Formula, System, Functional, Remark, Result
(112) slab of tetragonal WSi2 with one P atom substituted at the W site 3.1 Å below its Si-terminated surface, -, rev-vdW-DF2, "this method missed its lab check on pure metals; metastable, as a structure with a displaced host atom lies lower", "substitution energy of P for W (P referenced to gas-phase PH3 minus 3/2 H2, W to solid W) 2.94 eV; solute segregation energy (zero at the corresponding site 5.1 Å deep, negative where this site is more stable) -0.61 eV"
single silicon atom substituted into the ruthenium lattice 2.1 Å beneath the (0001) face, -, BEEF-vdW on rescaled rev-vdW-DF2 geometries, the same calculation in rev-vdW-DF2 missed its lab check on pure metals, "E_sub (Si replacing Ru, solid Si and Ru as references) -0.68 eV; solute segregation energy (zero at the corresponding site 4.2 Å deep, negative where this site is more stable) -0.32 eV"
CoSi(100) slab with one Ta atom substituted at the Co site 4.3 Å below its Co/Si-terminated surface, -, rev-vdW-DF2, this method missed its lab check on pure metals; the clean slab may be magnetic, incorporation energy of Ta in place of Co with respect to crystalline Ta and ferromagnetic crystalline Co 2.62 eV
Hf in place of one Co atom 0.2 Å below the Al/Co-terminated CoAl(110) surface, -, r²SCAN+rVV10 on rescaled rev-vdW-DF2 geometries, the same calculation in rev-vdW-DF2 missed its lab check on pure metals; the slab may have a lower magnetic state, "incorporation energy of Hf in place of Co with respect to crystalline Hf and ferromagnetic crystalline Co 0.58 eV; solute segregation energy (zero at the corresponding site 4.1 Å deep, negative where this site is more stable) -2.34 eV"
single molybdenum atom substituted into the palladium lattice 2.3 Å beneath the (111) face, -, BEEF-vdW on rescaled rev-vdW-DF2 geometries, the same calculation in rev-vdW-DF2 missed its lab check on pure metals, "E_sub (Mo replacing Pd, solid Mo and Pd as references) -1.17 eV; solute segregation energy (zero at the corresponding site 4.5 Å deep, negative where this site is more stable) -0.16 eV"
single silicon atom substituted into the tungsten lattice 4.4 Å beneath the (110) face, -, RPBE on rescaled rev-vdW-DF2 geometries, the same calculation in rev-vdW-DF2 missed its lab check on pure metals, "E_sub (Si replacing W, solid Si and W as references) 0.51 eV"
hexagonal MoSi2(10-11) surface (Si-terminated) containing one W-on-Mo point defect at a depth of 4.6 Å, -, BEEF-vdW on rescaled rev-vdW-DF2 geometries, the same calculation in rev-vdW-DF2 missed its lab check on pure metals, "E_sub (W replacing Mo, solid W and Mo as references) 0.50 eV"
Si-terminated C54-TiSi2(111) slab with one N-for-Si substitution in its top atomic layer, "axes a < b < c, N relaxes off the site", RPBE on rescaled rev-vdW-DF2 geometries, the same calculation in rev-vdW-DF2 missed its lab check on pure metals; the clean surface is partly reconstructed, "substitution energy of N for Si (N referenced to gas-phase NH3 minus 3/2 H2, Si to solid Si) 0.77 eV"
one Pd atom filling a single Si vacancy 4.9 Å beneath the Ni/Si-terminated (111) facet of NiSi, axes b < a < c, rev-vdW-DF2, this method missed its lab check on pure metals, "E_sub (Pd replacing Si, solid Pd and Si as references) 1.34 eV"
single carbon atom substituted into the molybdenum lattice 0.7 Å beneath the (111) face, C relaxes off the site, rev-vdW-DF2, "this method missed its lab check on pure metals; a host atom moved far off its site; metastable, as a structure with a displaced host atom lies lower", "ΔE_f(C_Mo) vs. CH4(g) − 2 H2(g) and solid Mo 2.13 eV; solute segregation energy (zero at the corresponding site 5.2 Å deep, negative where this site is more stable) -1.66 eV"
Ta in place of one Si atom 3.5 Å below the Ni-terminated δ-Ni2Si(100) surface, axes b < a < c, BEEF-vdW on rescaled rev-vdW-DF2 geometries, "the same calculation in rev-vdW-DF2 missed its lab check on pure metals; the clean slab may be magnetic; metastable, as a structure with a displaced host atom lies lower", "E_sub (Ta replacing Si, solid Ta and Si as references) 1.67 eV"
one magnesium atom incorporated on the nickel sublattice of NiSi2 at 3.8 Å below the silicon-terminated (111) face, -, BEEF-vdW on rescaled rev-vdW-DF2 geometries, "the same calculation in rev-vdW-DF2 missed its lab check on pure metals; metastable, as a structure with a displaced host atom lies lower", incorporation energy of Mg in place of Ni with respect to crystalline Mg and ferromagnetic crystalline Ni 3.62 eV